Ni4Sn in R-3m | TM | density of states within about 0.2 eV of the Fermi level 1.173 states/eV per atom | spin polarisation near the Fermi level -60.76 % | largest spin moment on one atom 0.728 μB
Fe5Co2Ni in Cmm2, ε_[100] = +2%, uniaxial | DFT-r2SCAN | density of states within about 0.2 eV of the Fermi level 0.652 states/eV per atom | spin polarisation near the Fermi level -59.83 % | largest spin moment on one atom 2.737 μB
CaRhC in P4_2/mmc | DFT-r2SCAN | density of states within about 0.2 eV of the Fermi level 0.471 states/eV per atom
BaCu2InSe3S in Cm, -1.5% uniaxial strain along [010] | DFT-PBEsol | density of states within about 0.2 eV of the Fermi level 0.367 states/eV per atom | energy relative to the unstrained cell 1.219 meV/atom | uniaxial stress, positive in tension -1.021 GPa